Computed values

Calculations on Co7Fe3 in #123 (gap: HSE06) with Meep, on r²SCAN yield a reticle-induced offset in best focus between two pitches of 11.3 nm and a dense L/S contrast of the mask of 95.3 %. With r2SCAN meta-GGA, we obtain for the (331) facet of cubic Rb2GeF6 a surface energy per unit area of 0.18 J/m^2.